Calculated properties

Calculations on Al2PSb (space group R3m, rhombohedral) (+1.5% [0001] uniaxial strain) with r2SCAN meta-GGA yield a lowest zone-center optical phonon frequency (negative if imaginary) of 48.57 cm^-1.